Calculated properties

| compound | symmetry | method | result | observed |
|---|---|---|---|---|
| GaZnSi2P4 | R-3m | r²SCAN+rVV10 | theoretical density 4.16 g/cm^3; energy above the convex hull of competing phases 367 meV per atom; cohesive energy (E_coh) 3.57 eV/atom; DOS at EF 0.27 per eV per atom | - |
| InSe (indium(II) selenide) | C2/c | r²SCAN+rVV10 | theoretical density 5.47 g/cm^3; cohesive energy (E_coh) 3.20 eV/atom | InSe (phase not stated): density 5.55 g/cm³ |
| InVO4 (indium orthovanadate) | P21/c | r2SCAN | theoretical density 5.61 g/cm^3; energy above the convex hull of competing phases 55 meV per atom; cohesive energy (E_coh) 5.28 eV/atom | InVO4 (phase not stated): density 4.61 g/cm³ (crystalline phase) |
| LaHfFe2 | P2/m | r2SCAN | theoretical density 8.74 g/cm^3; energy above the convex hull of competing phases 210 meV per atom; cohesive energy (E_coh) 4.89 eV/atom; DOS at EF 0.60 per eV per atom | - |
| La3ZrN4 | P63/mmc | r2SCAN | theoretical density 7.19 g/cm^3; energy above the convex hull of competing phases 170 meV per atom; cohesive energy (E_coh) 6.05 eV/atom; DOS at EF 0.23 per eV per atom | - |
| W2TiO7 | P-1 | r²SCAN+U+rVV10 | theoretical density 7.77 g/cm^3; energy above the convex hull of competing phases 21 meV per atom | - |
| ordered ZnTe0.5Se0.5 | P-4m2 | r²SCAN+rVV10 | theoretical density 5.56 g/cm^3; energy above the convex hull of competing phases 25 meV per atom; cohesive energy (E_coh) 2.80 eV/atom | - |
| Bi8Te3 | R-3m | optB86b-vdW | theoretical density 8.86 g/cm^3; energy above the convex hull of competing phases 10 meV per atom; DOS at EF 0.07 per eV per atom | - |
| Zn3Cu8Ti5 | Pm-3m | PBEsol | theoretical density 7.40 g/cm^3; energy above the convex hull of competing phases 65 meV per atom; DOS at EF 0.83 per eV per atom | - |
| PbSnTe2 | P4/mmm | r²SCAN+rVV10 | theoretical density 7.31 g/cm^3; energy above the convex hull of competing phases 8 meV per atom; cohesive energy (E_coh) 3.27 eV/atom | - |
| As2Te2Se | R-3m | r²SCAN+rVV10 | theoretical density 6.03 g/cm^3; energy above the convex hull of competing phases 2 meV per atom; cohesive energy (E_coh) 2.82 eV/atom | - |
| NaNiPO4 | Fdd2 | r²SCAN+U | theoretical density 3.87 g/cm^3; energy above the convex hull of competing phases 49 meV per atom | - |
| RuNi2Mg4O8 | Pmmn | r²SCAN+U | theoretical density 4.92 g/cm^3; energy above the convex hull of competing phases 56 meV per atom | - |
| ScSbSe2 | C2/m | r²SCAN+rVV10 | theoretical density 5.04 g/cm^3; energy above the convex hull of competing phases 50 meV per atom; cohesive energy (E_coh) 4.35 eV/atom; DOS at EF 0.04 per eV per atom | - |
| AlAsO4 | Cmmm | r²SCAN+rVV10 | theoretical density 5.16 g/cm^3; energy above the convex hull of competing phases -100 meV per atom; cohesive energy (E_coh) 5.27 eV/atom | AlAsO4 (trigonal, P3121): density 3.25 g/cm³ (298 K) |
| Zn5Ta3Ba | P-3m1 | r2SCAN | theoretical density 8.47 g/cm^3; energy above the convex hull of competing phases 48 meV per atom; cohesive energy (E_coh) 3.82 eV/atom; DOS at EF 0.53 per eV per atom | - |
| GeV2Se5 | Pm | r²SCAN+rVV10 | theoretical density 5.27 g/cm^3; energy above the convex hull of competing phases 82 meV per atom; cohesive energy (E_coh) 4.09 eV/atom; DOS at EF 0.23 per eV per atom | - |
| BaSrZrO4 | C2/m | r2SCAN | theoretical density 5.60 g/cm^3; cohesive energy (E_coh) 6.37 eV/atom | - |
| AlMoYC | Amm2 | r2SCAN | theoretical density 5.72 g/cm^3; energy above the convex hull of competing phases 64 meV per atom; cohesive energy (E_coh) 5.65 eV/atom; DOS at EF 0.44 per eV per atom | - |
| CuBSeS | Cc | r2SCAN | theoretical density 4.99 g/cm^3; energy above the convex hull of competing phases 35 meV per atom; cohesive energy (E_coh) 4.20 eV/atom | - |
| Mn2SBr2 | P-3m1 | r²SCAN+rVV10 | theoretical density 4.47 g/cm^3; cohesive energy (E_coh) 3.75 eV/atom | - |
| MoY2N3 | P21/m | r2SCAN | theoretical density 6.82 g/cm^3; energy above the convex hull of competing phases 58 meV per atom; cohesive energy (E_coh) 6.18 eV/atom; DOS at EF 0.13 per eV per atom | - |
| Al2Fe4TaSc | P4/mmm | r2SCAN | theoretical density 7.48 g/cm^3; energy above the convex hull of competing phases 143 meV per atom; cohesive energy (E_coh) 4.87 eV/atom; DOS at EF 0.86 per eV per atom | - |
| FeIn2O5H | P3m1 | r²SCAN+rVV10 | theoretical density 6.01 g/cm^3; energy above the convex hull of competing phases 37 meV per atom; cohesive energy (E_coh) 4.68 eV/atom | - |
| CoBiBa2O5 | I4/mmm | r²SCAN+U | theoretical density 7.25 g/cm^3; energy above the convex hull of competing phases 65 meV per atom | - |
| SrGe6 | R-3m | r²SCAN+rVV10 | theoretical density 5.21 g/cm^3; energy above the convex hull of competing phases 43 meV per atom; cohesive energy (E_coh) 3.97 eV/atom; DOS at EF 0.03 per eV per atom | - |
| GaAuSe2 | C2 | r2SCAN | theoretical density 7.29 g/cm^3; energy above the convex hull of competing phases 72 meV per atom; cohesive energy (E_coh) 3.23 eV/atom | - |
| VCo3Be2 | Cmmm | r2SCAN | theoretical density 7.03 g/cm^3; energy above the convex hull of competing phases 64 meV per atom; cohesive energy (E_coh) 4.60 eV/atom; DOS at EF 0.08 per eV per atom | - |
| Cu5BO3Se | C2/m | r²SCAN+rVV10 | theoretical density 5.49 g/cm^3; energy above the convex hull of competing phases 156 meV per atom; cohesive energy (E_coh) 4.62 eV/atom | - |
| OsSe6 | C2/m | r²SCAN+rVV10 | theoretical density 6.99 g/cm^3; energy above the convex hull of competing phases 133 meV per atom; cohesive energy (E_coh) 3.53 eV/atom; DOS at EF 0.28 per eV per atom | - |
| SrCr3Ga5 | P4/nmm | r2SCAN | theoretical density 6.18 g/cm^3; energy above the convex hull of competing phases 54 meV per atom; cohesive energy (E_coh) 3.18 eV/atom; DOS at EF 0.31 per eV per atom | - |
| VTaSbTe6 | P-31c | r²SCAN+rVV10 | theoretical density 6.97 g/cm^3; energy above the convex hull of competing phases 119 meV per atom; cohesive energy (E_coh) 3.70 eV/atom; DOS at EF 0.32 per eV per atom | - |